Calculated properties

[PBEsol] MgHgTe2 (magnesium mercury telluride) (space group I-42d): hole effective mass mh* harmonically averaged over directions = 0.195 m_0, Hill-averaged shear modulus GH = 12.53 GPa, Hill-averaged Young's modulus = 33.93 GPa, elastic stiffness constant C11 = 48.02 GPa, elastic stiffness constant C12 = 33.28 GPa
[HSE06] Cs4KCuO2S (space group P4/mmm): unit-cell parameter a = 5.905 Å, c lattice constant = 8.775 Å, ρ = 3.790 g cm⁻³, avg. NN distance rNN = 2.620 Å, mean nearest-neighbour (NN) distance of sulfur for a coordination number of 12 = 3.847 Å
[r2SCAN] calcium indate (space group Cmcm), P replacing O (P_O) (next to 2 Ca and 3 In), 1 in 16: unit-cell parameter a = 3.267 Å, cell length b = 10.76 Å, c lattice constant = 10.61 Å, average of the 5 shortest interatomic distances from the doping site = 2.564 Å, ΔV/V (per-atom volumes) = 5.410 %
[HSE06+D3] SbGaSe2Te (space group Pm): atomic volume = 28.2 Å3/atom
[LDA] InAl3N2P2 (space group P3m1), Ga replacing Al (Ga_Al) (site 2 of 3), 1 in 12: N(E) within ~0.4 eV of EF = 0.105 states/eV per atom
[LDA] trivanadium tetrasulfide (space group P6_3/m): N(E) within ~0.4 eV of EF = 0.595 states/eV per atom
[TASK] Si7C4Ge3 (space group R3), neutral missing Si atom (v_Si) (next to 3 C), 42-atom cell: calculated maximum gap around the Fermi energy = 0.631 eV, calculated energy of the lowest unoccupied state relative to the highest occupied state = 0.631 eV
[r2SCAN] intermetallic Cu7Zn2 (space group P-62m): atomic volume = 11.9 Å3/atom
[PBEsol] CdCoOS (space group P4/nmm), (101) surface, 10.2 Å film: magnetic moment per atom = 0.75 Bohr magnetons per atom
[vdW-DF2] intermetallic Ag7Al3 (space group P-1), Sn replacing Al (Sn_Al) (next to 12 Ag), 1 in 9 (remark: doubtful): N(E) within ~0.4 eV of EF = 0.277 states/eV per atom
[HISS] FeRh2Al8, (001) film, about 11 Å thick (on the ordered crystal's own axes), with Si for the outermost Al (remark: doubtful): electron work function = 4.47 eV
[TM] CeH2P2O6 (space group P-3m1), 2D sheet, 2 layers: ionization potential = 6.69 eV
[r²SCAN+SOC] ZrPd2Sb (space group P63/mmc), neutral Sb-on-Pd antisite, 32-atom cell, from the pure elements (remark: doubtful: it includes the strain energy of another functional's geometry): formation enthalpy = 2.27 eV
[r²SCAN+SOC] intermetallic CaLa2Pd2 (space group P4/mbm): N(E) within ~0.2 eV of EF = 0.830 states/eV per atom
[PET-OMat-S (machine-learned potential)] V10MnCuSi4 (space group I-42m): atomic volume = 12.8 Å3/atom
[AM05] Pb4CdTe5 (space group Immm) (remark: doubtful: it includes the strain energy of another functional's geometry): E_form = -0.34 eV/atom
[vdW-DF2] CdHg3Se4 (cadmium mercury selenide) (space group Pmn2_1), Te replacing Se (Te_Se) (site 1 of 3), 1 in 16 (remark: doubtful: it includes the strain energy of another functional's geometry): substitution energy = 0.18 eV
[PBEsol] intermetallic Mg2Pt9Ga (space group P4/mmm): N(E) within ~0.4 eV of EF = 0.710 states/eV per atom
[PBEsol] Y3Sc2InN6 (yttrium scandium indium nitride) (space group P2/m), C replacing N (C_N) (next to 2 Sc and 4 Y), 1 in 12 (remark: doubtful): total spin magnetic moment of the cell = 0.115 Bohr magnetons, highest spin magnetic moment among all atomic sites = 0.047 Bohr magnetons
[DD-RSH-CAM] GaAl2As3 (gallium aluminum arsenide) (space group Pm), neutral missing As atom (v_As) (site 1 of 6), 24-atom cell: calculated energy of the lowest unoccupied state relative to the highest occupied state = 0.000 eV
[vdW-DF-C09] MoReS3Te (space group Pm), Bi replacing Mo (Bi_Mo) (3-fold site), 1 in 4: N(E) within ~0.4 eV of EF = 0.404 states/eV per atom
[LDA] TaPdCu4 (space group F-43m) (remark: doubtful: the average over energy may be far from the value at the Fermi level itself, and can even change the other way): N(E) within ~0.4 eV of EF = 0.456 states/eV per atom
[HSE06] Cd2OSe(100) slab (space group Cmc2_1), 9.3 Å film (remark: doubtful: it includes the strain energy of another functional's geometry): surface energy σ = 0.48 J/m²
[r2SCAN] intermetallic Ti5Al (space group Cmmm): elastic-constant Debye temperature TD = 460.1 K